With PBE, we obtain for a (100) slab of CoPtGeSi [No. 4] (thickness t = 9.6 Å) a WF of 4.6 eV. Calculations on a (110) slab of fcc copper (thickness t = 7.5 Å) with PBEsol yield a WF of 4.6 eV. As measured, it has a work function of 4.48 eV (fcc, single crystal, (110) face, photoemission).